Calculated properties

Ga3 Pt1 Rh2 Sc3 (space group P-62m, no. 189); hybrid DFT (HSE06); computed band-gap energy 0.00 eV